* In-Ga-O in the amorphous phase (In:Ga at. ratio 1:2), O atom (bonded to 2 In and 2 Ga; 3.04 Å from the defect) at an O vacancy (charge 0; the missing O was bonded to 1 In and 2 Ga; nearest metals Ga at 1.5 Å, In at 1.5 Å, Ga at 2.5 Å, Ga at 3.3 Å and In at 3.4 Å): LAK on r²SCAN geometries (remark: such values missed their lab check; a learned potential made the glass) quadrupole coupling C_Q of ¹⁷O -1.42 MHz
* the gas-phase silylation Mo(N(CH3)2)4 + SiH2Cl2 → Mo(N(CH3)2)3(SiHCl2) + HN(CH3)2: ωB97X-D3(BJ) Mo-N distance (reacting bond in the first reactant) 1.93 Å, Mo-N Mayer bond order (reacting bond in the first reactant) 0.96, Hirshfeld charge on the Mo in the first reactant 0.64 e, H-Si distance (reacting bond in the second reactant) 1.47 Å, H-Si Mayer bond order (reacting bond in the second reactant) 0.94
* aqueous Si(SiH3)3-H + H2O reaction (Si-H cleavage, Si cluster model), no-adduct direct mechanism, +1 explicit H2O, neat water: PBE0-D3(BJ)/SMD//B3LYP-D4 (remark: this method missed its lab check) Gibbs energy barrier at 25 °C (largest rise from the reactants or any minimum reached first) 163.4 kJ/mol, log10 of the Eyring rate per bond in s⁻¹ (25 °C, in pure water) -15.8
* gaseous imidazole, C atom (bonded to H, C and N; the lower in binding energy of 2 such), free molecule: all-electron r²SCAN ΔSCF on r²SCAN+rVV10 geometries core-level C 1s binding-energy shift (relative to C bonded to 4 H in gaseous CH4) -0.02 eV